Calculated properties

| Crystal | Symmetry | Case | Theory | Result |
|---|---|---|---|---|
| intermetallic Sc3Ti3Ru2Al4 | I4/mmm | - | r2SCAN | cell parameter a 4.536 Å; c-axis lattice parameter 19.49 Å; ρ 4.874 g/cm^3; mean NN distance 2.757 Å; minimum first-shell coordination distance d_min of Sc 2.734 Å; d_max from Sc to its first coordination shell 3.433 Å |
| tantalum vanadium nitride (TaV2N3) | R32 | using the TaW2N3 cell parameters | optB88-vdW | density of states N(E) averaged over approximately E_F ± 0.2 eV 0.099 states/eV per atom |
| calcium copper sulfide (CaCu2S2) | P-3m1 | - | PBEsol | ΔH_f -1.00 eV per atom |
| AlGaMgSeS2Te | P1 | (001) biaxial strain, ε = -1.6% | PBEsol | energy relative to the unstrained structure 1.693 meV atom⁻¹; average in-plane stress (tensile positive) -0.697 GPa |